First-principles data

| crystal | system | theory | remark | result |
|---|---|---|---|---|
| polar orthorhombic (Pca21) Hf₀.₂₅Zr₀.₇₅O₂ with Mg on 6.25% of the cation sites and compensating vacancies on 3.12% of the O sites | fully relaxed, single Zr₂₃Hf₇Mg₂O₆₂ SQS | r²SCAN+rVV10 | - | ECN(O) 3.4; average bond distance of O to its bonded neighbors 2.133 Å |
| (Al, Mo) co-doped monoclinic HfO₂ (P21/c) with 12.5% Al and 6.25% Mo on the cation sites | fully relaxed, single Hf₂₆Al₄Mo₂O₆₄ SQS | r²SCAN+rVV10 | - | ECN(O) 3.1; average bond distance of O to its bonded neighbors 2.066 Å |
| Er-doped antipolar orthorhombic Pbca Hf₀.₅Zr₀.₅O₂ with 6.25% Er on the cation sites and 1.56% charge-compensating O vacancies on the O sites | lattice-matched to the polar phase's (001) plane under 0% biaxial strain, own minimum-energy orientation, cation disorder from a single Hf₁₅Zr₁₅Er₂O₆₃ SQS | r²SCAN+rVV10 | - | ECN(O) 3.4; average bond distance of O to its bonded neighbors 2.145 Å |
| polar orthorhombic (Pca21) HfO2 with Al on 6.25% of the cation sites, Gd on 6.25% of the cation sites and compensating vacancies on 3.12% of the O sites | stress-free, one quasi-random Hf28Al2Gd2O62 cell | r²SCAN+rVV10 | the polar phase is strongly distorted | ECN(O) 3.2; average bond distance of O to its bonded neighbors 2.111 Å |
| rock salt Al0.75Sc0.25N with Ca on 4.17% of the cation sites and O on 4.17% of the anion sites | stress-free, one quasi-random Al34Sc12Ca2N46O2 cell | r²SCAN+rVV10 | - | ECN(O) 5.0; average bond distance of O to its bonded neighbors 2.113 Å; ECN(N) 5.8; average bond distance of N to its bonded neighbors 2.085 Å |
| (Sc, P) co-doped monoclinic HfO₂ (P21/c) with 6.25% Sc and 6.25% P on the cation sites | fully relaxed, single Hf₂₈Sc₂P₂O₆₄ SQS | r²SCAN+rVV10 | - | ECN(O) 3.0; average bond distance of O to its bonded neighbors 2.043 Å |
| Zn-doped antipolar orthorhombic Pbca Hf₀.₅Zr₀.₅O₂ with 3.12% Zn on the cation sites and 1.56% charge-compensating O vacancies on the O sites | lattice-matched to the polar phase's (001) plane under 0% biaxial strain, own minimum-energy orientation, cation disorder from a single Zr₁₆Hf₁₅ZnO₆₃ SQS | r²SCAN+rVV10 | - | ECN(O) 3.4; average bond distance of O to its bonded neighbors 2.140 Å |
| Pr-doped m-Hf₀.₅Zr₀.₅O₂ (P21/c), 6.25 cat% Pr, with 1.56% compensating O vacancies | fully relaxed, single Hf₁₅Zr₁₅Pr₂O₆₃ SQS | r²SCAN+rVV10 | - | ECN(O) 3.4; average bond distance of O to its bonded neighbors 2.139 Å |